DFT results

Calculations on a neutral mercury-on-zinc antisite defect (HgZn) in MgHgZnTe₃ [P3m1] (24-atom simulation cell, with respect to the elemental phases) with PET-OMAD-S+D3(BJ) (machine-learned potential) yield a ΔEf of 0.44 eV.
Calculations on Bi₄Sb₂Te₉ [C2/m] with MACE-MPA-0+D3(BJ) (machine-learned potential) yield a formation energy per atom of -0.22 eV/atom.
Calculations on Mn₂SSe [R3̄m] with PBEsol yield a unit cell dimension a of 3.661 Å and a cell parameter along the c axis of 17.71 Å.
With PBEsol, we obtain for the (112̄0) facet of CoRhAl [P3m1] (4.0 Å thick film) a γ_surf of 2.22 J/m².